DFT results

[r²SCAN] amorphous phase of In-Ga-Zn-O with 3:2:1 cation stoichiometry, O atom (bonded to 2 In and 1 Ga; 2.82 Å from the defect) at interstitial H (charge -1; as H on metal; nearest metals Ga at 1.6 Å, Zn at 1.8 Å, Ga at 2.9 Å, Ga at 3.2 Å and In at 3.4 Å) (remark: not checked against measurements; a learned potential made the glass; usually not the lowest form at this charge; without the cell's charged background, about 0.2 eV higher per unit of positive charge; with the core hole its sign may differ): initial-state O 1s binding-energy shift (relative to its element's mean in the defect-free film) = -0.39 eV, initial-state O 1s binding-energy shift (relative to the same atom without the defect) = -0.13 eV
[r²SCAN] non-crystalline In-Zn oxide of metal composition In:Zn = 1:1, O atom (bonded to 3 In and 1 Zn; 2.62 Å from the defect) at an O vacancy with one H 2.0 Å away (charge -1; as H on metal; the missing O was bonded to 3 In and 1 Zn; the metals nearest to the vacant site are Zn at 1.5 Å, In at 2.0 Å, In at 2.3 Å, In at 2.8 Å and In at 3.0 Å) (remark: not checked against measurements; a learned potential made the glass; it may ionize in a larger cell; metals trap two of the electrons, and in HSE06 such forms are almost never as stable as charge +1; without the cell's charged background, about 0.2 eV higher per unit of positive charge; with the core hole its sign may differ): initial-state O 1s binding-energy shift (relative to its element's mean in the defect-free film) = -0.14 eV, initial-state O 1s binding-energy shift (relative to the same atom without the defect) = 0.07 eV
[r²SCAN] non-crystalline In-Ga oxide of metal composition In:Ga = 2:1, O atom (bonded to 3 In and 1 Ga; 3.83 Å from the defect) at an O vacancy (charge +2; the missing O was bonded to 3 In; nearest metals In at 2.3 Å, In at 2.6 Å, Ga at 2.9 Å, In at 3.3 Å and Ga at 3.4 Å) (remark: not checked against measurements; a learned potential made the glass; without the cell's charged background, about 0.2 eV higher per unit of positive charge; with the core hole its sign may differ): initial-state O 1s binding-energy shift (relative to its element's mean in the defect-free film) = 0.08 eV, initial-state O 1s binding-energy shift (relative to the same atom without the defect) = 0.04 eV
[r²SCAN] non-crystalline Ga-Zn oxide of metal composition Ga:Zn = 1:5, O atom (bonded to 4 Zn; 3.97 Å from the defect) at interstitial H (charge -1; as a hydroxyl; nearest metals Zn at 2.3 Å, Zn at 2.5 Å, Zn at 2.8 Å, Zn at 3.0 Å and Zn at 3.4 Å) (remark: not checked against measurements; a learned potential made the glass; metals trap two of the electrons, and in HSE06 such forms are almost never as stable as charge +1; includes a lasting rearrangement of the glass; without the cell's charged background, about 0.2 eV higher per unit of positive charge; with the core hole its sign may differ): initial-state O 1s binding-energy shift (relative to its element's mean in the defect-free film) = 0.27 eV, initial-state O 1s binding-energy shift (relative to the same atom without the defect) = 0.01 eV
[r²SCAN] non-crystalline In-Zn oxide of metal composition In:Zn = 5:1, O atom (bonded to 3 In and 1 Zn; 3.41 Å from the defect) at interstitial H (charge -1; as a hydroxyl; nearest metals Zn at 2.5 Å, Zn at 2.6 Å, In at 2.7 Å, In at 2.7 Å and In at 2.8 Å) (remark: not checked against measurements; a learned potential made the glass; it may ionize in a larger cell; metals trap two of the electrons, and in HSE06 such forms are almost never as stable as charge +1; without the cell's charged background, about 0.2 eV higher per unit of positive charge; with the core hole its sign may differ): initial-state O 1s binding-energy shift (relative to its element's mean in the defect-free film) = 0.06 eV, initial-state O 1s binding-energy shift (relative to the same atom without the defect) = 0.06 eV